## a-SiO2 (4.1 OH nm⁻²) bearing O-Ru(cymene)(chd·H)* from O-H* + Ru(cymene)(chd) → O-Ru(cymene)(chd·H)*, reaction Ru(cymene)(chd·H)* + H2 → Ru(chd·H)(H2)* + cymene (with further changes of bonds), 1.45 nm² periodic slab model
r2SCAN+rVV10 results
remark: one patch of a glass that a learned potential made; other bonds change too; the precursor's own reaction is doubtful; the slab has a lower form
length of the Ru-H bond created by the reaction, measured in the product: 1.74 Å